DFT results

- freestanding HfO2 membrane with (100) faces and 6 cation layers, derived from the monoclinic P21/c polymorph, 2 HF adsorbed on each surface per 27 Å² cell: one-shot HSE06 on r2SCAN+rVV10 orbitals and geometries (remark: not checked against measurements; sensitive to the arrangement of H) ionisation energy change ΔIE from the bare film (bulk band-edge reference, two-face average) 0.03 eV
- O(2×2)/Ru(0001) surface with hcp-site O at 1/4 ML coverage, surface Ru atom (bonded to 9 Ru, and to N of the adsorbate; 1.2 Å below the adsorbate-free surface's top heavy atom) beside intact adsorbed N2, adsorption density 0.99 nm⁻²: RPBE ΔSCF on r2SCAN+rVV10 geometries Ru 3d5/2 core-electron binding energy (CEBE) from EF on a scale anchored to one measured line 279.78 eV, EB(Ru 3d5/2) − EB(substrate Ru 3d5/2) -0.21 eV
- amorphous SiO2 with 4.1 OH/nm², reaction CF3COOH → O2CCF3* + H* (opening one of the surface's Si-O bonds), 1.45 nm² periodic slab model: optB88-vdW//r2SCAN+rVV10 (remark: r2SCAN+rVV10 missed its lab check on barriers; a lower path may exist; one patch of a glass that a learned potential made; the slab has a lower form) barrier height measured from the adsorbed state 1.58 eV, ΔE‡ relative to the separated reactants 0.46 eV
- gas-phase ion-pair formation e⁻ + Ir(iPr-amd)(CO)2 → Ir(iPr-amd)(CO)⁻ + CO⁺ + e⁻, iPr-amd: N,N'-diisopropylacetamidinato: ωB97M-V//ωB97X-D3(BJ) (remark: not checked against measurements) thermodynamic threshold (T = 0 K) 15.75 eV
- interstitial H in amorphous InGaZnO4 of low density (5.24 g/cm³), 168-atom sample no. 6: HSE06 (relaxed in HSE06) + transition-state theory with r2SCAN prefactors (remark: a learned potential made the glass; the activation energy is too high, to judge by measurements) log₁₀(D / cm² s⁻¹) at 100 °C for EF = E_CBM, including trapping at q = -1 -20.9, log₁₀(D / cm² s⁻¹) at 200 °C for EF = E_CBM, including trapping at q = -1 -16.8, log₁₀(D / cm² s⁻¹) at 300 °C for EF = E_CBM, including trapping at q = -1 -14.1, log₁₀(D / cm² s⁻¹) at 400 °C for EF = E_CBM, including trapping at q = -1 -12.2
- the reaction Ru(C6H6)(chd)* → Ru(cyclo[CH2CHCHCHCHCH])(C6H6)* + H* on Al-terminated RuAl(100), chd: 1,3-cyclohexadiene: optB88-vdW//rev-vdW-DF2 (remark: the same calculation in rev-vdW-DF2 missed its lab check; the barrier may be too low, as DFT didn't follow the whole path) activation energy from the adsorbed reactant 0.80 eV, transition-state energy relative to the gas-phase reactant 0.05 eV
- shorted ZrO2-based FeCAP (Pca21 phase, (111) orientation) with NiSi2(111) electrodes terminated by silicon, 6-cation-layer film, CaF2-type NiSi2 electrodes strained to the film's lattice, monodomain, sharp interfaces, polarization referenced to the cubic fluorite phase: LDA on r2SCAN+rVV10 geometries (remark: not checked against measurements; the electrode is strained by up to 5.6%) electric field across the film thickness (negative when opposing the polarisation) 2.4 MV/cm
- single C adatom on monolayer MoS2: r2SCAN+rVV10 (remark: not checked against measurements; the adatom is metastable, as it's lower once it enters or rearranges the surface) Eb of the adatom relative to the free atom (negative = bound) -2.262 eV
- acetylacetone (enol) adsorbed on bare wurtzite ZnO(10-10), molecular adsorption, coverage 0.75 nm⁻²: r2SCAN+rVV10 (remark: at best metastable, as a reacted form is lower in r2SCAN+rVV10) q_ads (Bader, net) -0.07 e, vacuum energy level shift on adsorption -0.19 eV
- amorphous Al2O3 with 7.2 OH/nm², reaction [C5H7O2]* + Ru(tmm)(CO)3 → [C5H7O2]Ru(tmm)(CO)2* + CO (Ru(tmm)(CO)3 = tricarbonyl(trimethylenemethane)ruthenium) at a full inhibitor layer of acetylacetone (enol) (bound by Hacac + OH* → C5H7O2* + H2O; 3.6 per nm²), cell footprint 1.11 nm², gas pressure set to 10 Pa: transition-state theory on optB88-vdW//r2SCAN+rVV10 (remark: not checked against measurements; an unconfirmed saddle; one patch of a glass that a learned potential made; the slab has a lower form; with estimated vibrations) common logarithm of the net per-site reaction rate in s⁻¹ at 150 °C, competition from other reactions ignored -13.1, common logarithm of the net per-site reaction rate in s⁻¹ at 250 °C, competition from other reactions ignored -10.9, common logarithm of the net per-site reaction rate in s⁻¹ at 350 °C, competition from other reactions ignored -9.4
- diamond cubic Si, chlorine substitutional, charge +2, spin 1/2, about C2v symmetry, nucleus: Si with 4 Si at 2.35 to 2.36 Å, 3.89 Å from the atom with the most spin, mean of 2 alike: r2SCAN on HSE06 geometries (remark: the isotropic part lacks core polarization) ²⁹Si Fermi contact term -8.61 MHz, ²⁹Si anisotropic HFCC A_aniso (A∥ = A_iso + 2A_aniso) -0.85 MHz
- 2H-AlN, arsenic at the aluminum position, defect charge -2, with off-site relaxation of As, no phonon scattering by electrons or holes, mean over crystal directions: PBEsol (partly with r2SCAN force constants) + T-matrix and Boltzmann transport (remark: the same calculation in r2SCAN missed its lab check on dopants that give free carriers; the defect's scattering is probably a little low; from a small supercell, whose images affect the defect strongly) defect concentration for a 10% reduction in lattice thermal conductivity at 300 K 1.8e+18 per cm³, defect concentration for a 50% reduction in lattice thermal conductivity at 300 K 2.5e+19 per cm³
- AlN, layered hexagonal, buckling suppressed by constraint, cation-site dopants Ca (8.33%) and Si (8.33%), in-plane cell vectors of the wurtzite phase's (0001) plane scaled by -1% biaxial strain, one special quasi-random Al40Ca4Si4N48 cell: r2SCAN+rVV10 (remark: not checked against measurements) a lattice parameter 3.109 Å, unit-cell edge c 4.554 Å
- Mo in #229, (110) biaxial tension, equal in-plane strains, zero out-of-plane normal stress: RPBE (remark: not checked against measurements) ideal biaxial tensile strength σid (first peak in true stress) 21.4 GPa, biaxial engineering strain at peak stress 10 %
- the gas-phase dissociation [AlMe2(OiPr)]2 → AlMe2(OiPr) + AlMe2(OiPr): r2SCAN-D4//ωB97X-D3(BJ) (remark: not checked against measurements) BDE at 0 K 2.61 eV
- amorphous ternary oxide containing indium and gallium in a mole ratio of 3 to 1, In atom (bonded to 5 O and 1 H; to 5 O without the defect; 2.09 Å from the defect) at an O vacancy holding one H (charge +1; as H on metal; the missing O was bonded to 4 In; nearest metals In at 2.1 Å, In at 2.2 Å, In at 2.3 Å, In at 3.0 Å and Ga at 3.3 Å): LAK on r2SCAN geometries (remark: such values missed their lab check, which had only other elements; a learned potential made the glass) C_Q (e²qQ/h) of ¹¹⁵In 98 MHz
- gas-phase dissociative attachment of an electron to Al(OAc)3 (ionic fragment: rearranged Al(OAc)2⁻, neutral fragment: OAc): B2GP-PLYP-D3(BJ)//ωB97X-D3(BJ) (remark: not checked against measurements) thermodynamic threshold (T = 0 K) 4.79 eV
- gaseous WF6, name: tungsten hexafluoride: CCSD(T)//ωB97X-D3(BJ) (remark: not checked against measurements; a large triples correction) vertical IE 15.56 eV
- reaction SiH3CH3* → CH3* + SiH3* on Si-terminated IrSi(011) (axes b < a < c) precovered with 3.2 (Cp) per nm², periodic surface cell of 1.57 square nanometres: r2SCAN+rVV10//rev-vdW-DF2 (remark: the same calculation in rev-vdW-DF2 missed its lab check on clean surfaces' barriers; only an estimate, as no saddle converged) activation energy from the adsorbed reactant 1.76 eV, reverse barrier height, Eb,rev, from products at infinite separation on the surface 3.20 eV, transition-state energy relative to the gas-phase reactant 1.45 eV
- gaseous AsOI2⁻, singlet, anion of: diiodooxoarsenic: ωB97X-D3(BJ) As–O interatomic distance 1.623 Å, As–I interatomic distance (central atom to ligand) 2.696 Å, angle subtended at As by two I atoms 96 deg, I–As–O angle 105 deg
- interfacial Zn at coincident Mo(001)/TiN(001), 1 solute per 0.79 nm², 8:9 surface unit cell match, twist angle 45°, TiN strain -0.7% and -0.7%: DFT-r2SCAN (remark: not checked against measurements; an idealized interface, with no sites tried inside the TiN) impurity segregation energy from substitutional solution in bulk molybdenum, energetically most favourable site (negative if bound) -1.81 eV
- zincblende AlAs, interstitial boron (B(i)) diffusion, path: the lowest for long-range travel, charge +1: DFT-r2SCAN (remark: not checked against measurements) migration barrier Em 0.34 eV
- O vacancy near the interface of the (001) face of monoclinic HfO2 on amorphous SiO2, 6.0 Å into the amorphous SiO2 from interface 1, total charge 0, reaction: Si-Si + H2 → Si-H + H-Si: HISS + transition-state theory with a kT/h prefactor (remark: one path at one site in one model; an end point may not be fully relaxed; the path dips below its start; the reactants have a lower arrangement; not checked against measurements) log10 of the zero-point-energy-corrected forward reaction frequency in Hz (s⁻¹) at 125 °C -21.1, log10 of the zero-point-energy-corrected forward reaction frequency in Hz (s⁻¹) at 400 °C -7.0
- LiIrAl2 in #225, orientation-averaged, single crystal, diffuse surface scattering (p = 0): r2SCAN + SOC + a Boltzmann size-effect model (remark: not checked against measurements; its bulk resistivity comes from a calculation that missed its lab check) resistivity of a 5 nm wide square wire at 295 K 28.9 μΩ·cm, resistivity of a 10 nm wide square wire at 295 K 19.9 μΩ·cm, resistivity of a 20 nm wide square wire at 295 K 15.4 μΩ·cm, resistivity of a 50 nm wide square wire at 295 K 12.7 μΩ·cm